Simulation summary

* Ta$_4$W [R$\bar{3}$m, no. 166], -4.5% uniaxial deformation along [11$\bar{2}$0], cell otherwise fixed: MACE-MPA-0 (machine-learned potential) energy difference ΔE with respect to the unstrained lattice 39.55 meV atom⁻¹, σ (uniaxial, tension positive) -17.05 GPa